Simulation summary

According to r²SCAN, In₃SnSi₄O₁₄ (P2) has a shear modulus of 61 GPa and a Young's modulus of 162 GPa.
According to HSE, SrAl₂GeO₆ (C2/m) has a calculated bandgap energy of 6.03 eV.
At the r2SCAN+rVV10, from the optical spectrum level, Ba₂SnSbO₆ (P4/mmm) shows a Drude plasma energy ħω_p of 2.04 eV.
At the r2SCAN+rVV10 level, a CClF₃(02-21) slab (R3m) shows a surface energy γ of 0.09 J m⁻².
According to r2SCAN+rVV10, GaAl₂ (P4/nmm) has a width of the photon-energy range with indefinite permittivity of 0.00 eV, a CIELAB chroma C*ab of 0.0, a color coordinate L* of 97, a colour coordinate a* of 0.00, a b* component in CIE L*a*b* color space of 0.0 and a plasma energy (minimum over polarisation directions) of 11.35 eV.
At the derived from AMSET without the carriers' screening of phonons (r2SCAN's bands fitted to HSE06's, with spin-orbit coupling), and from the phonons' Boltzmann equation (r2SCAN+rVV10) level, MgAs₂P₂ (P4₁2₁2) (temperature: 300) shows a figure of merit zT at 900 K and optimal electron doping, with κl scaled from its 300 K value of 1.15.
At the r²SCAN level, MgZn₄O₅ (P2₁) shows a vertical energy gap from the conduction band edge to the next band up of 3.71 eV, a minimum splitting between the top two valence bands near the VBM of 0.00 eV, a smallest principal effective mass of holes of 2.19 m0, a maximum eigenvalue of the hole effective-mass tensor of 3.07 m0, an absolute VBM offset between spin channels of 0.00 eV and a splitting between the top two valence bands at the VBM of 0.00 eV.
At the r²SCAN level, Ga₄SiO₈ (C2/m) shows a ρ_calc of 5.32 g/cm3, a formation energy ΔEcp relative to the most competing phases of 65 meV per atom and a cohesive energy of 5.22 eV per atom.
According to r2SCAN+rVV10, SnSiTe₂ (Cm) has a compression modulus of 36 GPa.
At the GGA-PBEsol level, LiNi₂Al₄ (R-3m) shows a compression modulus of 116 GPa.
According to linear response in r2SCAN, Ti₃Nb₂C₃N₂ (P6₃mc) has a λep of 0.59.
According to HSE, ScSbS₃ (P2₁/m) has a calculated bandgap energy of 1.33 eV.
At the r²SCAN level, MgAl3SiAs5 (C2221) shows a ρ_calc of 3.66 g/cm3, a formation energy ΔEcp relative to the most competing phases of 15 meV per atom and a cohesive energy of 3.68 eV per atom.
According to Eliashberg theory (on r2SCAN's linear response, with PBEsol's spin-orbit correction), PtP3 (Im-3) (spin-orbit: if heavy) has an intrinsic coherence length ξ0 of 36 nm, a spread of the SC gap Δ(k) over the FS (r2SCAN, incl. any SOC correction) of 34 % and a λep⟨(ħω)²⟩ in r²SCAN, including any correction for spin–orbit coupling of 870 meV².
According to r2SCAN+U+rVV10, Cs₂MnZrNb₂O₆F₆ (C2/m) has a max. atomic moment of 4.23 μ_B, a Js of 0.00 T and an energy gain of the FM state over the most stable alternative spin configuration of -0.7 meV per magnetic atom.
According to r²SCAN, AgBiS₂ (R-3m) (remark: without LO-TO splitting) has a maximum zone-center phonon frequency (no LO-TO splitting) of 253 cm^-1.
At the r²SCAN level, ScTiB₄ (P6/mmm) shows a shear modulus of 239 GPa and a Young's modulus of 530 GPa.
At the GGA-PBEsol level, LiPdH₃ (Pm-3m) shows a ρ_calc of 4.64 g/cm3, a formation energy ΔEcp relative to the most competing phases of 11 meV per atom and a D(EF) of 0.11 per eV per atom.
According to r²SCAN, V5PS3 (Cm) has an average volume per atom of 14.3 Å³ per atom.
According to r2SCAN+U, WMoO₆ (C2) has a formation energy from the elements of -2.03 eV per atom.
At the r²SCAN level, Ba₃Nb₄O₁₂ (Im-3m) shows a ρ_calc of 6.09 g/cm3, a formation energy ΔEcp relative to the most competing phases of 11 meV per atom, a cohesive energy of 6.58 eV per atom and a D(EF) of 0.19 per eV per atom.
At the r2SCAN+rVV10 level, LiPtHg (F-43m) shows a total magnetic moment per atom of 0.00 μB/atom.
According to r²SCAN, a Pb₃Th₅O₄(103) slab (P4/mmm) has a surface energy γ of 0.91 J m⁻².
At the r²SCAN level, the (021) surface of LaGaGeO5 (Pbam) shows a surface energy γ of 1.00 J m⁻².